We ran RPBE on Sc2MnFeO6 (R3) and found that its net magnetic moment μ is 0.10 μB per atom.